Computed values

Within rev-vdW-DF2, cubic Ti2C is found to have a highest phonon wavenumber, LO-TO splitting not included of 712 cm^-1, a zero-point energy of 0.070 eV atom⁻¹ and a S_vib at 298 K per mole of formula units of 50.9 J/(mol K).
Ta5P3 (space group Pnma) was studied in rev-vdW-DF2, where its highest phonon wavenumber, LO-TO splitting not included equals 452 cm^-1, its zero-point energy equals 0.039 eV atom⁻¹ and its S_vib at 298 K per mole of formula units equals 240.9 J/(mol K).
Within rev-vdW-DF2, CrB-type TaB is found to have a highest phonon wavenumber, LO-TO splitting not included of 657 cm^-1, a zero-point energy of 0.068 eV atom⁻¹ and a S_vib at 298 K per mole of formula units of 38.0 J/(mol K).
V3B4 (space group Immm) was studied in rev-vdW-DF2, where its highest phonon wavenumber, LO-TO splitting not included equals 907 cm^-1, its zero-point energy equals 0.092 eV atom⁻¹ and its S_vib at 298 K per mole of formula units equals 78.6 J/(mol K).
MoP4 (space group C2/c) was studied in rev-vdW-DF2, where its highest phonon wavenumber, LO-TO splitting not included equals 516 cm^-1, its zero-point energy equals 0.058 eV atom⁻¹ and its S_vib at 298 K per mole of formula units equals 96.6 J/(mol K).
Within rev-vdW-DF2, face-centered cubic Ir is found to have a highest phonon wavenumber, LO-TO splitting not included of 191 cm^-1, a zero-point energy of 0.026 eV atom⁻¹ and a S_vib at 298 K per mole of formula units of 36.4 J/(mol K).
Within rev-vdW-DF2, gamma-Zn11Rh2 is found to have a highest phonon wavenumber, LO-TO splitting not included of 237 cm^-1, a zero-point energy of 0.025 eV atom⁻¹ and a S_vib at 298 K per mole of formula units of 502.2 J/(mol K).
Within rev-vdW-DF2, ScCl3 (space group R-3) (remark: has imaginary modes) is found to have a highest phonon wavenumber, LO-TO splitting not included of 356 cm^-1, a zero-point energy of 0.034 eV atom⁻¹ and a S_vib at 298 K per mole of formula units of 133.1 J/(mol K).
Within rev-vdW-DF2, Ta3B4 (space group Immm) is found to have a highest phonon wavenumber, LO-TO splitting not included of 756 cm^-1, a zero-point energy of 0.075 eV atom⁻¹ and a S_vib at 298 K per mole of formula units of 122.0 J/(mol K).
Within rev-vdW-DF2, CaF2-type CoSi2 is found to have a highest phonon wavenumber, LO-TO splitting not included of 386 cm^-1, a zero-point energy of 0.052 eV atom⁻¹ and a S_vib at 298 K per mole of formula units of 63.6 J/(mol K).
Ti2P (space group P-62m) was studied in rev-vdW-DF2, where its highest phonon wavenumber, LO-TO splitting not included equals 511 cm^-1, its zero-point energy equals 0.047 eV atom⁻¹ and its S_vib at 298 K per mole of formula units equals 71.5 J/(mol K).
Within rev-vdW-DF2, zinc-blende BP is found to have a highest phonon wavenumber, LO-TO splitting not included of 801 cm^-1, a zero-point energy of 0.100 eV atom⁻¹ and a S_vib at 298 K per mole of formula units of 20.1 J/(mol K).
MoH (space group P63/mmc) was studied in rev-vdW-DF2, where its highest phonon wavenumber, LO-TO splitting not included equals 1072 cm^-1, its zero-point energy equals 0.098 eV atom⁻¹ and its S_vib at 298 K per mole of formula units equals 32.7 J/(mol K).
Hf2Zn (space group I4/mmm) was studied in rev-vdW-DF2, where its highest phonon wavenumber, LO-TO splitting not included equals 177 cm^-1, its zero-point energy equals 0.021 eV atom⁻¹ and its S_vib at 298 K per mole of formula units equals 125.6 J/(mol K).
rutile NiF2 (space group P42/mnm) was studied in rev-vdW-DF2 (remark: open d shells are described poorly without a U), where its highest phonon wavenumber, LO-TO splitting not included equals 485 cm^-1, its zero-point energy equals 0.051 eV atom⁻¹ and its S_vib at 298 K per mole of formula units equals 68.1 J/(mol K).